Calculated properties

A loss peak (mostly the umbrella of CH3 bonded to C) in the infrared difference spectrum (after less before, reacting groups only, field normal to the surface, 20 cm-1 line width) of the step O-H* + O-ZnEt* → (O)2Zn* + C2H6 (earlier: ZnEt2 binds at O-H and loses Et as C2H6) on amorphous InGaZnO4 with 6.9 OH per nm² (1.2 nm² cell) was studied in r²SCAN+rVV10 (remark: not checked against measurements; one small patch, and a learned potential made the glass; the product may have lower forms), where its equivalent single-line IR intensity of the bleach (peak-height basis, per cell) equals 2.4 km/mol.
Within PBE0-D3(BJ)//ωB97X-D3(BJ), the reactant complex (RC) for Si(OCH$_{3}$)$_{3}$(CH$_{2}$CH$_{2}$CH$_{3}$) + SiCl(OSiH$_{3}$)$_{3}$ → SiCl(OCH$_{3}$)$_{2}$(CH$_{2}$CH$_{2}$CH$_{3}$) + Si(OCH$_{3}$)(OSiH$_{3}$)$_{3}$ in the gas phase (singlet; second reactant: a molecular model of a chloride; surface modeled: silica) (remark: not checked against measurements) is found to have a H$_{rel}$ (298 K, separated reactants as zero) of -35.5 kJ/mol.
Within HSE06 on r²SCAN geometries, an In atom (bonded to 6 O; 3.58 Å from the defect) at interstitial H (charge -1; as a hydroxyl; nearest metals In at 2.5 Å, In at 2.6 Å, In at 2.8 Å, In at 2.9 Å and In at 3.3 Å) in amorphous form of In$_{2}$O$_{3}$ (remark: such values missed their lab check, which had only other elements; a learned potential made the glass; it may ionize in a larger cell; metals trap two of the electrons, and in HSE06 such forms are almost never as stable as charge +1) is found to have a ¹¹⁵In NQCC (C_Q) of 88 MHz.
Within PBEsol on r²SCAN+rVV10 geometries, the Ruddlesden-Popper phase Sr$_{5}$Ti$_{4}$O$_{13}$ with 4 Ba substituted for Sr in a cell of 2 formula units (lowest arrangement found, stress-free, space group Fmm2, the ideal Ruddlesden-Popper cell's axes a ≤ b) (remark: this method missed its lab check) is found to have an ε$_{∞}$ along a of 5.88, an ε^∞_bb of 5.88 and an ε^∞_cc of 5.74.
a single Sb adatom at an A step (with a square microfacet) of Cu(111) was studied in transition-state theory on PBEsol with r²SCAN+rVV10's prefactor (remark: the same calculation in r2SCAN+rVV10 missed its lab check on barriers; the prefactor is assumed, and may be tenfold off), where its step-down rate per path via exchange with a step-edge atom at 25 °C equals 5.5e+09 s⁻¹, its step-down rate per path via exchange with a step-edge atom at 100 °C equals 1.7e+10 s⁻¹ and its step-down rate per path via exchange with a step-edge atom at 250 °C equals 6.4e+10 s⁻¹.
Within hybrid DFT (HSE06), a C vacancy near the interface of SiO2 on the polar faces of 4H-SiC (model 3) (3.2 Å into the 4H-SiC from interface 2, the C face, (000-1), of 4H-SiC against SiO2, at a site bonded to 4 Si, Fermi level at the VBM of 4H-SiC, against graphite) (remark: one site in one model; not checked against measurements) is found to have an E^f (q = +2) of 1.79 eV.
Within r²SCAN+rVV10, GaN(0001) with 75% of the surface Ga atoms terminated by NH$_{2}$ and 25% by NH$_{3}$, after adsorption of 3.8 HCl/nm² (1.05 nm² slab cell) (remark: a rebuilt layer, which a real surface needn't reach; from a provisional projection; the polar slab has an unscreened field) is found to have a baseline mean ICOHP per surviving N–Ga back bond, prior to modification, surface N that goes on to bond 1 added H of -5.76 eV and an ICOHP_avg,after of retained N–Ga back bonds for surface N coordinated by 1 added H of -5.62 eV.
Within G0W0@ωB97X-D3(BJ)//ωB97X-D3(BJ), gaseous Ir(NH2) (name: amidoiridium) (remark: not checked against measurements) is found to have a binding energy of occupied level 1, counted from the highest, with levels of like energy grouped of 7.7 eV, a binding energy of occupied level 2, counted from the highest, with levels of like energy grouped of 8.3 eV, a binding energy of occupied level 3, counted from the highest, with levels of like energy grouped of 8.6 eV, a binding energy of occupied level 4, counted from the highest, with levels of like energy grouped of 9.2 eV, a binding energy of occupied level 5, counted from the highest, with levels of like energy grouped of 9.4 eV and a binding energy of occupied level 6, counted from the highest, with levels of like energy grouped of 9.8 eV.
Within HISS, a Ca–vacancy defect pair (Ca$_{\mathrm{Ga}}$–V$_{\mathrm{O}}$) in beta-Ga$_{2}$O$_{3}$ (CN(Ga site) = 4 O at 1.84 Å on average, CN(O site) = 3 Ga at 1.91 Å on average, total moment 2 μ_B in the +3 charge state and 1 μ_B in the +2 charge state) (remark: the host also self-traps holes; such barriers missed their lab check, and real ones can be far lower) is found to have a classical hole-capture energy barrier from the crossing of the configuration-coordinate curves, initial charge +2 of 0.05 eV and a Marcus activation energy for hole capture by the defect in charge state +2 of 0.06 eV.
Within PBE0-D3(BJ)/SMD//B3LYP-D4, the aqueous cleavage of the Si-Ge bond of SiF3-Ge(SiH3)3 (a cluster model of SiGe) by OH⁻ (3 further explicit waters, etchant at 1 mol/L, associative path) (remark: this method missed its lab check) is found to have a G$_{rel}$ of the 1st intermediate (adduct, T = 25 °C, referenced to separated reactants) of -69.4 kJ/mol, a ΔG‡(TS2) with respect to the separated reactants for Si–Ge bond scission at 25 °C of -43.7 kJ/mol, a ΔG(IM2) relative to isolated reactants (bond cleaved, new group on central atom, T = 25 °C) of -61.0 kJ/mol, a free-energy change at 25 °C on going from the isolated reactants to the third transition state (formation of the Si-O bond) of -46.7 kJ/mol, a ΔG(isolated reactants → IM3) at 25 °C (bond broken and new group on the center in IM3) of -58.0 kJ/mol and a ΔG(I4) relative to reactants at infinite separation, bond broken, new group on the center, 25 °C of -57.2 kJ/mol.
Within rev-vdW-DF2, the dissociation of adsorbed (CH3)2NNH2 to adsorbed CH3N(CH2)NH2 and H on Ir(111) with 3.1 preadsorbed acetylacetonate ligands per nm² (1.61 nm² cell, acac: acetylacetonate) (remark: the layer has a lower arrangement that the search missed; the layer rearranges into a higher form than its reference, and a lower one may exist; the search may have missed a lower arrangement of the layer) is found to have a d$_{TS}$(C-H), breaking bond of 1.54 Å, a TS imaginary mode frequency with a frozen slab (absolute value) of 829 1/cm, a net charge on the adsorbate at the saddle point (Bader partitioning) of 0.29 e and a ZPE correction to E$_{a}$,fwd of -0.06 eV.
Within r²SCAN+rVV10, the TiO$_{2}$-terminated (001) surface of tetragonal SrTiO$_{3}$, bare before adsorbing 2.5 HCl per nm² (1.21 nm² slab cell) (remark: from a provisional projection) is found to have a mean ICOHP of the intact back bonds to Sr, Ti before the modification (surface O bonded to 1 H of the added atoms) of -2.66 eV and a mean ICOHP of the intact back bonds to Sr, Ti after the modification (surface O bonded to 1 H of the added atoms) of -1.52 eV.
Within r²SCAN+rVV10, the reaction CoCp(CO)2 → Co(C5H5)(CO)* + CO* (dissociative adsorption) on clean palladium (111) surface (in-plane supercell area 1.05 nm²) (remark: not checked against measurements; r2SCAN+rVV10's magnetism here may be an artefact) is found to have an adsorption energy before reaction (negative if bound) of -2.87 eV and an energy of reaction, from isolated reactants to product of -3.37 eV.
Within r²SCAN ΔSCF, an O atom (of a hydroxyl; neighbours Zn at 2.06 Å (which has 4 O), Zn at 2.31 Å (5 O), In at 2.42 Å (6 O); H at 0.971 Å; 0.97 Å from the defect) at an O vacancy holding two H (charge +2; as one H on metal and a hydroxyl; the missing O was bonded to 4 Zn; nearest metals Zn at 1.9 Å, Zn at 1.9 Å, Zn at 2.0 Å, Zn at 2.0 Å and Ga at 3.6 Å) in non-crystalline In–Ga–Zn oxide with [In]:[Ga]:[Zn] = 5:1:6 (remark: a learned potential made the glass; without the cell's charged background, about 0.2 eV higher per unit of positive charge) is found to have an O 1s binding energy relative to the average for oxygen in the defect-free film of 1.48 eV.
Within transition-state theory on rev-vdW-DF2 with r²SCAN+rVV10's prefactor, one In atom adsorbed on Si(111) with each topmost Si atom capped by a single F (remark: the same calculation in r2SCAN+rVV10 missed its lab check on barriers; an idealized termination; only a scale, as the barrier is under 3 kT) is found to have a hopping rate per path in the easiest direction at 100 °C of 5.8e+10 s⁻¹, a hopping rate per path in the easiest direction at 250 °C of 1.4e+11 s⁻¹ and a hopping rate per path in the easiest direction at 400 °C of 2.2e+11 s⁻¹.
Within optB88-vdW//rev-vdW-DF2, splitting of Hf(NH$_{3}$)F* into HfF* + NH$_{3}$* on the mixed hafnium/nitrogen-terminated HfN(100) surface (remark: this method puts whole depositions too far uphill) is found to have a reaction energy with each species adsorbed separately of 0.07 eV.
Within DFT (r2SCAN), the metal atom (of those within 4 Å) whose 1s level changes most at interstitial H (charge +1) in amorphous gallium-zinc oxide (1:2 Ga:Zn) (remark: such values missed their lab check; a learned potential made the glass; most sites include a lasting rearrangement of the glass) is found to have a mean absolute ⁷¹Ga quadrupolar coupling constant C_Q over 10 sites where that atom is Ga of 16.1 MHz, a magnitude of the weakest ⁷¹Ga NMR quadrupolar coupling C_Q among 10 such Ga sites of 9.1 MHz, a largest magnitude of the ⁷¹Ga quadrupole coupling constant C_Q over 10 sites where the metal is Ga of 36.9 MHz and a std. dev. (1σ) of abs(C_Q) for ⁷¹Ga over 10 sites where the atom is Ga of 8.4 MHz.
the surface reaction CH$_{3}$OH* → CH$_{3}$O* + H* over η2-CuAl(001) (Al/Cu termination, b < c < a setting) was studied in r²SCAN+rVV10//rev-vdW-DF2 (remark: not checked against measurements), where its reaction energy with each species adsorbed separately equals -0.65 eV.
Within LAK on r²SCAN geometries, an O atom (bonded to 3 Ga; 2.67 Å from the defect) at an O vacancy (charge +2; the missing O was bonded to 1 In and 2 Ga; nearest metals In at 1.9 Å, Ga at 2.0 Å, Ga at 2.6 Å, Ga at 2.7 Å and In at 3.3 Å) in amorphous indium-gallium oxide (1:5 In:Ga) (remark: such values missed their lab check; a learned potential made the glass; includes a lasting rearrangement of the glass) is found to have an electric quadrupole coupling constant C_Q of the O-17 nucleus of 5.35 MHz.
Within rev-vdW-DF2, an ordered monolayer of the amine C6H7N (R-NH2 → RNH2*, R = phenyl) on pristine Ta-terminated θ-TaN (0001) surface (1-molecule cell, 3.36 molecules/nm²) (remark: a ring has leant over, and binds through its carbons) is found to have an average number of bonds formed with the substrate of 9 per molecule and an average distance from the adsorbate's C to the surface Ta atoms it is bonded to of 2.37 Å.
A Ga–Ti defect pair (Ga$_{\mathrm{Al}}$–Ti$_{\mathrm{Al}}$) in wurtzite AlN (charge 0, spin 1/2, about C1 symmetry, nucleus: Ti with 4 N at 1.96 to 2.05 Å, part of the defect and with the most spin) was studied in DD-PBE0 on HSE06 geometries (remark: transition-metal guests' couplings missed their lab check; the orbital term is left out, and may be large), where its dipolar hyperfine constant T for ⁴⁷Ti (A∥ = a$_{iso}$ + 2T) equals 14.7 MHz.
A Ca–H defect pair (Ca$_{\mathrm{Hf}}$–H$_{\mathrm{i}}$) in monoclinic HfO$_{2}$ (P2$_{1}$/c) (N↑ − N↓ equivalent to 1 μB at q = 0 and 0 μB at q = -1) was studied in HISS (remark: one charge is never the lowest (negative U); this method missed its lab check), where its (0/-) CTL above the VBM equals 1.18 eV and its (0/-) CTL below the CBM equals 5.40 eV.
A F–Ge defect pair (F$_{\mathrm{O}}$–Ge$_{\mathrm{La}}$) in hexagonal La$_{2}$O$_{3}$ (P$\bar{3}$m1) (charge -1, spin 1/2, on the O site with 4 La at a mean 2.39 Å, about C1 symmetry, nucleus: F with 3 La at 2.45 to 2.50 Å and 2 O at 2.79 to 2.80 Å, part of the defect, 3.21 Å from the atom with the most spin) was studied in DD-PBE0 on HSE06 geometries (remark: this charge is never the stable one), where its ¹⁹F isotropic hyperfine interaction A$_{iso}$ equals 14.6 MHz, its anisotropic ¹⁹F hyperfine constant b (A∥ = a + 2b) equals 3.89 MHz and its net unpaired spin inside the atomic Voronoi polyhedron equals 0.006 electrons.
Within r²SCAN with half a core hole, an O atom (neighbours Ga at 1.91 Å (which has 5 O), In at 2.08 Å (5 O), In at 2.12 Å (6 O)) in non-crystalline In–Ga–Zn oxide with [In]:[Ga]:[Zn] = 3:2:1 (non-defective cell, melt-quench realization 3, spectrum broadened by 1 eV, photon energies calibrated using the experimental ZnO peak) (remark: not checked against measurements; a learned potential made the glass) is found to have an O K-edge XAS peak cross-section (1st of 3 peaks) of 1.12 Mb, a X-ray absorption cross-section σ at the 2nd of 3 O K-edge peaks of 0.62 Mb and an absolute height of the 3rd of 3 oxygen K-edge absorption peaks of 0.87 Mb.
interstitial-type O defect near the boundary of non-crystalline HfO$_{2}$ on non-crystalline In$_{2}$O$_{3}$ (in amorphous HfO$_{2}$, 0.3 Å away from interface 2, relaxed coordination 1 × Hf + 2 × O in charge state +2 and 3 × Hf in charge state -2) was studied in HISS (remark: one site in one model; includes a wider rearrangement of the stack; its depth differs with its charge; the same calculation in HSE06 missed its lab check), where its 0/-2 trap level above the valence band edge of amorphous In$_{2}$O$_{3}$ equals 2.23 eV.
Within r²SCAN+rVV10, a loss peak (mostly the bend of OH bonded to Hf and Si) in the infrared difference spectrum (after less before, reacting groups only, field normal to the surface, 20 cm-1 line width) of the step O-HfI3* + H2O → O-HfI2(OH)* + HI (earlier: HfI4 binds at O-H and loses I as HI) on (101) surface of α-cristobalite SiO$_{2}$ with 4.9 Q³ silanols/nm² (1.6 nm² per periodic cell) (remark: such values missed their lab check in r2SCAN+rVV10; the product may have lower forms) is found to have a harmonic vibrational frequency of 1152 1/cm.
Within HSE06-D3(BJ)//r²SCAN+rVV10, the etch step (*N)2Si(OH)2 + H2O(g) + H2O(g) → (*N)Si(OH)3 + *NH + H2O(g) (H2O breaking the Si-N back bond, with a second H2O as the proton's relay; once the site has reacted with 1 H2O; the site also has a dative bond to *NH2) on β-Si3N4(0001) with 6.0 NH2 and 6.0 NH per nm² (1.50 nm² cell) (remark: r2SCAN+rVV10 missed its lab check on barriers; a higher saddle may lie on the way; a lower path may exist; includes the relief of any strain from the step before; other bonds change too) is found to have an energy barrier measured from an intermediate state of 2.24 eV, a barrier height relative to the separated reactants of 1.09 eV and an E$_{a}$,rev (from adsorbed products) of 2.80 eV.
Within hybrid DFT (HSE06), Ti on Mg's site next to interstitial H in MgO (Fm-3m) (charge -1, spin 1, about C3v symmetry, nucleus: Ti with 1 H at 1.69 Å and 6 O at 2.23 to 2.25 Å, part of the defect and with the most spin) (remark: transition-metal guests' couplings missed their lab check; the orbital term is left out, and may be large) is found to have a dipolar hyperfine constant T for ⁴⁷Ti (A∥ = a$_{iso}$ + 2T) of 4.16 MHz.
the VCl$_{4}$ + H$_{2}$O$_{2}$ → V(OOH)Cl$_{3}$ + HCl protolysis transition state in the gas phase (reaction path with 2S+1 = 2) was studied in ωB97X-D3(BJ), where its imaginary frequency ν‡ (absolute value) equals 825 1/cm, its total Hirshfeld charge of the reactant 1 fragment equals -0.18 e and its total spin population on the atoms of the first reactant equals 1.00.
Within DD-PBE0 on HSE06 geometries, N on O's site next to Ti on Zr's site in monoclinic ZrO2 (P21/c) (charge +2, spin 1/2, on the O site with 3 Zr at a mean 2.09 Å, about C1 symmetry, nucleus: O with 1 Ti at 1.94 Å and 2 Zr at 2.14 to 2.23 Å, 2.47 Å from the atom with the most spin) is found to have a ¹⁷O Fermi contact term of -11.5 MHz, an anisotropic part b of the ¹⁷O hyperfine interaction (A∥ = a$_{iso}$ + 2b) of -9.06 MHz, a ¹⁷O quadrupole coupling constant of -1.77 MHz and a net unpaired spin inside the atomic Voronoi polyhedron of 0.056 electrons.
the reaction Al(C2H5)2(Cp)* → Al(C2H5)2* + (Cp)* on Al-terminated Ni2Al3(10-11) was studied in harmonic transition-state theory on RPBE//rev-vdW-DF2 (remark: an adsorbate's ring lies on the surface, and has nearly left its metal; the barrier may be too low, as DFT didn't follow the whole path), where its log10(k$_{1}$/s⁻¹), forward step, T = 200 °C equals 7.3, its log10(k$_{1}$/s⁻¹), forward step, T = 300 °C equals 8.0 and its log10(k$_{1}$/s⁻¹), forward step, T = 400 °C equals 8.5.
Within RPBE//r²SCAN+rVV10, the etch step (*Ge)GeH3 + H2O(g) → *GeH + GeH3(OH)(g) (H2O breaking the last Ge-Ge back bond) on H-covered Ge(111) with one adatom bound to each topmost Ge (A$_{cell}$ = 1.25 nm²) (remark: r2SCAN+rVV10 missed its lab check on barriers) is found to have an E$_{act}$ (adsorbed reactants → TS) of 1.50 eV, a barrier height relative to the separated reactants of 1.65 eV, an E$_{a}$,rev (from adsorbed products) of 1.16 eV and an effective barrier (largest energy rise from an earlier to a later state along the pathway, including desorption) of 1.65 eV.